DFT results

Compound  Space group  Method  Remark  Result
orthorhombic O12 Pb1 V4  Pbcn  r2SCAN  -  position of the strongest IR band 783 cm^-1; IR intensity of the strongest mode 5752 km/mol per formula unit; volume-normalized sum of all IR mode intensities 86.10 km/mol per Å³; ratio of strongest-line to total infrared intensity (I<sub>max</sub>/I<sub>tot</sub>) 25 %; maximum phonon frequency ω<sub>max</sub> at the Gamma point (no NAC) 1017 cm^-1
rhombohedral B6 Ba2 Co1 O12  R-3  PBEsol+U  with a line 99% as strong at 1224 cm⁻¹  position of the strongest IR band 1384 cm^-1